{"compound": "RuIr", "space_group": "Pmmn", "method": "DFT (r2SCAN)", "mean Bader charge (Ru) [e]": 0.19, "mean Bader charge (Ir) [e]": -0.19}
{"compound": "orthorhombic Y-114 (BaYCo4O7)", "space_group": "#36", "method": "r²SCAN+U", "mean Bader charge (Ba) [e]": 1.60, "mean Bader charge (Y) [e]": 2.25, "mean Bader charge (Co) [e]": 1.36, "mean Bader charge (O) [e]": -1.33}
{"compound": "orthorhombic OsZrSi", "space_group": "#62", "method": "DFT (r2SCAN)", "mean Bader charge (Zr) [e]": 1.69, "mean Bader charge (Os) [e]": -1.70, "mean Bader charge (Si) [e]": 0.01}
{"compound": "AgIn(BF4)2", "space_group": "P-3", "method": "DFT (r2SCAN)", "mean Bader charge (Ag) [e]": 0.86, "mean Bader charge (In) [e]": 0.98, "mean Bader charge (B) [e]": 2.52, "mean Bader charge (F) [e]": -0.86}
{"compound": "hexagonal Ir3UB2", "space_group": "#191", "method": "DFT (r2SCAN)", "mean Bader charge (U) [e]": 1.66, "mean Bader charge (Ir) [e]": -0.57, "mean Bader charge (B) [e]": 0.03}
{"compound": "CrHf3Se8", "space_group": "R-3m", "method": "r²SCAN+rVV10", "mean Bader charge (Cr) [e]": 1.25, "mean Bader charge (Hf) [e]": 2.06, "mean Bader charge (Se) [e]": -0.93}
{"compound": "monoclinic PaMg3Li2Se6", "space_group": "#12", "method": "DFT (r2SCAN)", "mean Bader charge (Li) [e]": 0.91, "mean Bader charge (Mg) [e]": 1.69, "mean Bader charge (Pa) [e]": 2.11, "mean Bader charge (Se) [e]": -1.50}
{"compound": "monoclinic Y8Sb3Te4", "space_group": "#12", "method": "r²SCAN+rVV10", "mean Bader charge (Y) [e]": 1.54, "mean Bader charge (Sb) [e]": -1.97, "mean Bader charge (Te) [e]": -1.60}
{"compound": "cubic Fe4MnSc", "space_group": "#216", "method": "DFT (r2SCAN)", "mean Bader charge (Sc) [e]": 1.51, "mean Bader charge (Mn) [e]": 0.29, "mean Bader charge (Fe) [e]": -0.45}
{"compound": "tetragonal Pd2TeO6", "space_group": "#136", "method": "DFT (r2SCAN)", "mean Bader charge (Pd) [e]": 1.41, "mean Bader charge (Te) [e]": 3.11, "mean Bader charge (O) [e]": -0.99}
{"compound": "rhombohedral Co2Ti3NbP6O24", "space_group": "#146", "method": "r²SCAN+U", "mean Bader charge (Co) [e]": 1.28, "mean Bader charge (Ti) [e]": 2.30, "mean Bader charge (Nb) [e]": 2.85, "mean Bader charge (P) [e]": 3.91, "mean Bader charge (O) [e]": -1.49}
{"compound": "monoclinic Mo2O13P3", "space_group": "#9", "method": "r²SCAN+U", "mean Bader charge (Mo) [e]": 2.83, "mean Bader charge (P) [e]": 3.89, "mean Bader charge (O) [e]": -1.33}
{"compound": "orthorhombic CoY7Se5", "space_group": "#36", "method": "DFT (r2SCAN)", "mean Bader charge (Y) [e]": 1.54, "mean Bader charge (Co) [e]": -2.63, "mean Bader charge (Se) [e]": -1.62}
{"compound": "hexagonal AgSmSi", "space_group": "#189", "method": "DFT (r2SCAN)", "mean Bader charge (Sm) [e]": 1.50, "mean Bader charge (Ag) [e]": -0.44, "mean Bader charge (Si) [e]": -1.06}
{"compound": "monoclinic AlLaBaSe4", "space_group": "#11", "method": "r²SCAN+rVV10", "mean Bader charge (Ba) [e]": 1.50, "mean Bader charge (La) [e]": 1.88, "mean Bader charge (Al) [e]": 2.24, "mean Bader charge (Se) [e]": -1.40}
{"compound": "LaNb6Sn6", "space_group": "P6/mmm", "method": "DFT (r2SCAN)", "mean Bader charge (La) [e]": 1.35, "mean Bader charge (Nb) [e]": 0.48, "mean Bader charge (Sn) [e]": -0.71}
{"compound": "orthorhombic InZn4Ag3", "space_group": "#51", "method": "DFT (r2SCAN)", "mean Bader charge (Ag) [e]": -0.27, "mean Bader charge (Zn) [e]": 0.16, "mean Bader charge (In) [e]": 0.16}
{"compound": "6H-CdI2", "space_group": "P-3m1", "method": "r²SCAN+rVV10", "mean Bader charge (Cd) [e]": 0.90, "mean Bader charge (I) [e]": -0.45}
{"compound": "monoclinic Bi2Sr", "space_group": "#11", "method": "r²SCAN+rVV10", "mean Bader charge (Sr) [e]": 1.36, "mean Bader charge (Bi) [e]": -0.68}
{"compound": "orthorhombic BiBaS3", "space_group": "#19", "method": "r²SCAN+rVV10", "mean Bader charge (Ba) [e]": 1.49, "mean Bader charge (Bi) [e]": 1.29, "mean Bader charge (S) [e]": -0.93}
{"compound": "orthorhombic AlNi2Si3", "space_group": "#20", "method": "DFT (r2SCAN)", "mean Bader charge (Ni) [e]": -1.27, "mean Bader charge (Al) [e]": 2.13, "mean Bader charge (Si) [e]": 0.14}
{"compound": "Cu14AuSn", "space_group": "Amm2", "method": "DFT (r2SCAN)", "mean Bader charge (Cu) [e]": 0.02, "mean Bader charge (Au) [e]": -0.69, "mean Bader charge (Sn) [e]": 0.48}
{"compound": "orthorhombic PdBaSi2", "space_group": "#59", "method": "DFT (r2SCAN)", "mean Bader charge (Ba) [e]": 1.21, "mean Bader charge (Pd) [e]": -1.05, "mean Bader charge (Si) [e]": -0.08}
{"compound": "tetragonal ZnAg2Ca3", "space_group": "#123", "method": "DFT (r2SCAN)", "mean Bader charge (Ca) [e]": 1.32, "mean Bader charge (Ag) [e]": -1.33, "mean Bader charge (Zn) [e]": -1.29}